{"formula": "free-standing (100) slab of polar orthorhombic (Pca21) HfO2 with 6 cation layers", "case": "polar axis: c, supercell: 1×2 (51 Å²), surfaces: bare, defects per supercell: 2 Dy_Hf + 1 V_O, dopant position: outermost cation layer", "xc": "r²SCAN+rVV10", "remark": "not checked against measurements; the doped film is only metastable", "mean effective coordination number of Dy": 4.15, "mean bond length of Dy [Å]": 2.148, "mean Bader charge of Dy [e]": 2.06, "shortest distance from Dy to Dy [Å]": 3.79, "shortest distance from Dy to O vacancy [Å]": 2.25, "mean change in the bond vectors far from the dopants [Å]": 0.01}